DFT results

Calculations on AlLuBr₅Cl in #1 with r2SCAN+D3(BJ) yield a Γ-point frequency of the computational cell's topmost phonon branch of 326.9 cm⁻¹ and a LuAlCl₆–LuAlBr₆ mixing energy (C2 endmembers as reference) of 0.813 meV/atom.